{"formula": "HfNb₂Mo", "sg": "Immm", "xc": "HSE12s", "computed band gap Eg [eV]": 0.0}
{"formula": "Sr₂PtZn", "sg": "Amm2", "xc": "hybrid DFT (HSE06)", "incompressibility [GPa]": 33}
{"formula": "CsLiCdO₂", "sg": "C2/m", "xc": "DFT (r2SCAN)", "remark": "without LO-TO splitting", "ω_max(Γ) [1/cm]": 497}
{"formula": "SrCaPt₃Zn", "sg": "R3m", "xc": "revTPSS", "volume per atom [Å³/atom]": 19}